Simulation summary

## AgAu2Sn (F-43m), keeping the AgCu2Sn lattice
PBE results
average nearest-neighbor distance ⟨dNN⟩: 2.777 angstrom
mean Au-site bond distance (CN = 8): 2.777 angstrom